Task: estimate the r²SCAN result for ordered Hf0.5Ti0.5VO4 (space group Cmm2).
Answer: ΔE_f -3.11 eV/atom